Calculated properties

With HSE06@PBE, we obtain for Ge3Si3N8 (C2, #5) ((001) biaxial strain, ε∥ = +3%, ε⊥ = 0) a theoretical direct gap Eg,dir of 3.866 eV. Calculations on HfZr3S8 (I-42m, #121) with DFT (LDA) yield an electron effective mass of 0.19 mₑ. With DFT (r2SCAN), we obtain for LaGaGe (I41md) an average volume per atom of 23 A^3/atom. Calculations on Sc6InN7 (R-3m, #166) ((0001) biaxial strain, ε = -1%) with DFT (PBEsol) yield an out-of-plane strain normal to (0001) of 0.488 %.